Computed values

We ran r²SCAN+rVV10 on F* on Si(100)-(2×1) (1 NH2 + 1 H per dimer, all NH2 on the same side of the row) (coverage of 0.85 nm⁻²) (remark: a bond of the surface opens; some Bader basins are ill defined) and found that its net Bader charge of the adsorbate is -0.89 e.
We ran rev-vdW-DF2 on SiCl adsorbed on Si-terminated tetragonal WSi2(112) and found that its net Bader charge of the adsorbate is -0.08 e, its ΔWF on adsorption, 1.24 nm² per adsorbate is 0.09 eV and its highest harmonic vibrational frequency of the adsorbate is 557 cm⁻¹.
When SiH2N(C(CH3)(NCH(CH3)2))(CH(CH3)2)(ads) on NiSi(111) with Ni/Si surface termination is calculated with rev-vdW-DF2, the net Bader charge of the adsorbate is -0.13 e, the ΔWF on adsorption, 1.54 nm² per adsorbate is -1.19 eV and the highest harmonic vibrational frequency of the adsorbate is 3122 cm⁻¹.
We ran r²SCAN+rVV10 on WF6 precursor or reactant on an unpassivated monoclinic HfO2(-111) surface (intact molecule, surface coverage 0.76 nm^-2) (remark: at best metastable, as a reacted form is lower in r2SCAN+rVV10) and found that its net Bader charge of the adsorbate is -0.43 e and its vacuum level shift upon adsorption is 0.80 eV.
When EtCp adsorbed on Ru(0001) is calculated with rev-vdW-DF2, the net Bader charge of the adsorbate is -0.31 e, the ΔWF on adsorption, 1.02 nm² per adsorbate is -1.18 eV and the highest harmonic vibrational frequency of the adsorbate is 3097 cm⁻¹.
We ran r²SCAN+rVV10 on N2 on Mo(110) precovered with 0.5 ML O in threefold hollow sites, (2×1) cell (intact molecule, surface coverage 0.89 nm^-2) and found that its net Bader charge of the adsorbate is -0.19 e and its ΔΦ_ads is -0.03 eV.
When Ta(NtBu)(NEt2)3 adsorbed on bare Ge(100), with buckled dimers (p(2×2)) (intact molecule, surface coverage 0.39 nm^-2) is calculated with r²SCAN+rVV10, the net Bader charge of the adsorbate is 0.16 e and the vacuum level shift upon adsorption is -1.16 eV.
When Al(iPr-amd)I adsorbed on Al/Ni-terminated NiAl(110) (iPr-amd: N,N'-diisopropylacetamidinate) is calculated with rev-vdW-DF2 (remark: a bond is so stretched that an adsorbate may be little more than its pieces; some starts fell apart, so it may be short-lived), the net Bader charge of the adsorbate is 0.57 e, the ΔWF on adsorption, 1.64 nm² per adsorbate is -1.17 eV and the highest harmonic vibrational frequency of the adsorbate is 3093 cm⁻¹.
When cyclo[CH2CH2CH2CHCHCH] adsorbed on Mo/Si-terminated tetragonal MoSi2(110) is calculated with rev-vdW-DF2, the net Bader charge of the adsorbate is -1.27 e, the ΔWF on adsorption, 1.25 nm² per adsorbate is -0.41 eV and the highest harmonic vibrational frequency of the adsorbate is 2982 cm⁻¹.
When cyclo[C(CH2CH3)CH2CH2CH2CH2] adsorbed on Si-terminated CoSi2(111) is calculated with rev-vdW-DF2, the net Bader charge of the adsorbate is -0.54 e, the ΔWF on adsorption, 1.12 nm² per adsorbate is -0.46 eV and the highest harmonic vibrational frequency of the adsorbate is 3011 cm⁻¹.
When EtNH2 adsorbed on bare anatase TiO2(101) (intact molecule, surface coverage 0.86 nm^-2) is calculated with r²SCAN+rVV10, the net Bader charge of the adsorbate is 0.12 e and the vacuum level shift upon adsorption is -0.80 eV.
When SiClF adsorbate on Ru/Si-terminated RuSi(110) in the CsCl structure is calculated with rev-vdW-DF2, the net Bader charge of the adsorbate is 0.15 e, the ΔWF on adsorption, 0.97 nm² per adsorbate is 0.45 eV and the highest harmonic vibrational frequency of the adsorbate is 811 cm⁻¹.